Computed values

compound & space group & theory & remark & ΔH$_{f}$ [eV atom⁻¹] \\
\hline
PbZn$_{2}$P$_{2}$ & No. 115 & SCAN & doubtful: it includes the strain energy of another functional's geometry & 0.14 \\